First-principles data

HSE03 gives LuPtAl in Pnma a density of states N(E) averaged over approximately EF ± 0.4 eV of 0.375 states/eV per atom. BEEF-vdW predicts that IrNi2Ge in P4/mmm has a density of states N(E) averaged over approximately EF ± 0.4 eV of 0.887 states/eV per atom. r2SCAN predicts that neutral Ni on the Mn site (NiMn) in MnRuNiAl in F-43m (supercell of 32 atoms) has a density of states N(E) averaged over approximately EF ± 0.4 eV of 0.490 states/eV per atom, a spin polarization near the Fermi level of 66.09 %, a net spin magnetic moment per cell of 31.01 μ_B and a maximum atom-resolved spin moment of 3.530 μ_B. rev-vdW-DF2 gives a neutral vacancy on the Zn sublattice (VZn) (site 1 of 3) in SrAg6Zn6 in C2/m (supercell of 26 atoms) a density of states N(E) averaged over approximately EF ± 0.4 eV of 0.344 states/eV per atom.